DFT results

- K3AsS3 (space group P213): r2SCAN+rVV10 minimum As–S interatomic distance 2.27 Å, minimum K–S interatomic distance 3.10 Å